Calculated properties

SevenNet-0 (machine-learned potential) predicts that Li$_2$BaGeO$_4$ (I$\bar{4}$2m) has a volume per atom of 13.6 A^3/atom.

rVV10 predicts that Mo₄ReS₈Se₂ (Cm, #8) has a volume per atom of 19.0 A^3/atom.

r2SCAN+D3(BJ) predicts that TaMo$_3$Se$_6$Te$_2$ (P1) has an a-axis lattice constant of 3.397 Å, a unit-cell parameter b of 5.886 Å and a c-axis lattice parameter of 13.67 Å.

r²SCAN predicts that the (101) face of Ti$_4$CrGe$_3$ (I4/mcm) (d$_{slab}$ = 4.4 Å) has a specific surface energy of 1.90 J/m^2.

BEEF-vdW predicts that ordered Sn$_{0.5}$Si$_{0.25}$Ge$_{0.25}$SSe (P1) (remark: doubtful) has a harmonic mean of the directional hole effective masses of 0.599 mₑ.

HSE gives Ti-site Al in ilmenite nickel titanium trioxide (R$\bar{3}$) (on 1 of 8 sublattice sites) (remark: not the ground state; doubtful: it includes the strain energy of another functional's geometry) a substitutional energy of 3.56 eV.

GGA-PBEsol predicts that the (11-20) surface of CaPtGa (P-6m2) (4.3 Å film) (remark: doubtful) has an electron work function of 3.15 eV.

GGA-PBEsol predicts that W substituting for Cu in 3R β-CuCNS (R3m) (1 in 8) (remark: doubtful: the moment doesn't fit the electron count, so bands are partly filled on this k-mesh) has a total spin magnetic moment of the cell of 0.778 μB and a largest local magnetic moment (spin contribution) of 0.142 μB.

r²SCAN gives a neutral native F interstitial in PbReF$_6$ (R$\bar{3}$) (32-site supercell) a total spin magnetic moment of the cell of 11 μB and a largest local magnetic moment (spin contribution) of 1.633 μB.

PET-OMat-S (machine-learned potential) predicts that ZrNiSi (Imm2) (remark: without LO-TO splitting) has an ω$_{max}$(Γ) of 396 cm⁻¹.

r2SCAN+SOC gives the (001) face of WRh$_2$ (I4$_1$/amd) (d$_{slab}$ = 17.2 Å) an electron work function of 4.97 eV.

HSEsol gives an isolated sheet of Ti$_2$SbTe$_2$ (R$\bar{3}$m) (layer count 2) a computed band gap E$_g$ of 0.00 eV.

optB86b-vdW predicts that the (100) face of Ag$_2$In$_2$Sn (P4/mbm) (d$_{slab}$ = 16.4 Å) has an electron work function of 4.27 eV.

DFT-LDA predicts that the (110) face of TiCrIrZn (F$\bar{4}$3m) (d$_{slab}$ = 10.7 Å) has a N(E) within ~0.2 eV of E$_F$ of 0.717 states/eV per atom, a spin polarisation in the vicinity of the Fermi level of -19.45 % and a largest local magnetic moment (spin contribution) of 2.963 μB.

BLYP+D3 predicts that the (10$\bar{1}$0) face of CdZn$_2$S$_3$ (P31m) (d$_{slab}$ = 11.7 Å) has an ionization energy of 5.53 eV.

B3LYP predicts that a neutral Sb-site vacancy (site 3 of 3) in InGa$_5$As$_3$Sb$_3$ (Pmm2) (24-site supercell) has a computed HOMO-LUMO energy gap ΔE$_{HL}$ of 0.000 eV.

HSE gives O-site P (site 3 of 3) in magnesium selenate (MgSeO$_4$) (Pnma) (on 1 of 32 sublattice sites) an a-axis lattice constant of 8.978 Å, a unit-cell parameter b of 7.000 Å, a c-axis lattice parameter of 5.122 Å, an average distance from the dopant site to its nearest neighbor of 2.182 Å and a volume change per atom of 6.340 %.

PET-OMAD-S (machine-learned potential) gives Al-site Ga in LaNiAl (P2$_1$/c) (on 1 of 8 sublattice sites) a substitutional energy of -0.31 eV.

HSE gives CoPd$_2$Sb$_8$ (P$\bar{1}$) (remark: doubtful: it includes the strain energy of another functional's geometry) a formation energy from the elements of -0.14 eV atom⁻¹.

GGA-PBEsol predicts that a neutral Ba-site vacancy (site 1 of 3) in LiBa$_5$Nb$_4$O$_{15}$ (R$\bar{3}$m) (25-site supercell) has a N(E) within ~0.4 eV of E$_F$ of 0.453 states/eV per atom.

HSE gives ferroelectric LiNbO3 (R3c) a computed widest gap in the density of states around E$_F$ of 5.127 eV and a computed HOMO-LUMO energy gap ΔE$_{HL}$ of 5.127 eV. Experiment gives it a band gap of 4.19 eV (ultraviolet reflectivity).

MACE-MPA-0 (machine-learned potential) predicts that S-site P in zirconium monosulfide (ZrS) (P4/nmm) (on 1 of 16 sublattice sites) has a substitutional energy of 0.42 eV.

BLYP predicts that Se substituting for C in Ag2CO3 (P21/m) (1 in 6) (remark: doubtful: it includes the strain energy of another functional's geometry) has a substitutional energy of 2.18 eV.

SevenNet-l3i5 (machine-learned potential) predicts that the (10$\bar{1}$0) face of Ti$_7$Ni$_3$ (P6$_3$mc) (d$_{slab}$ = 13.5 Å) has a specific surface energy of 1.25 J/m^2.